PBEsol on HSE06 geometries gives iridium substituting for zirconium in m-ZrO₂ (charge -2, spin 1/2, about C1 symmetry, nucleus: Zr with 7 O at 2.03 to 2.29 Å, 3.81 Å from the atom with the most spin) (remark: hardly checked against measurements for such a metal; this charge is never the stable one; the isotropic part is numerically unsure by about 3 MHz; the isotropic part lacks core polarization) a ⁹¹Zr isotropic hyperfine coupling constant of 4.10 MHz.
HSE06 predicts that hydrogen in an interstitial position next to titanium substituting for hafnium in ordered Hf₀.₅Zr₀.₅O₂ (space group No. 7) (polar orthorhombic phase, Hf and Zr in alternate (001) planes, charge 0, spin 1/2, about C1 symmetry, nucleus: Zr with 7 O at 2.04 to 2.26 Å, 3.33 Å from the atom with the most spin) (remark: hardly checked against measurements for such a metal; the isotropic part is numerically unsure by about 3 MHz; the isotropic part lacks core polarization) has a ⁹¹Zr isotropic hyperfine coupling constant of -4.46 MHz.
PBEsol on HSE06 geometries gives zirconium substituting for hafnium next to carbon substituting for oxygen in monoclinic HfO₂ (space group No. 14) (charge +3, spin 1/2, on the O site with 3 Hf at a mean 2.08 Å, about C1 symmetry, nucleus: Zr with 6 O at 2.01 to 2.22 Å and 1 C at 2.63 Å, part of the defect, 2.63 Å from the atom with the most spin) (remark: the isotropic part is numerically unsure by about 3 MHz; the isotropic part lacks core polarization) a ⁹¹Zr isotropic hyperfine coupling constant of 3.26 MHz.